r²SCAN predicts that IrO2 in P42/mnm has a net magnetic moment μ of 0.00 μB per atom.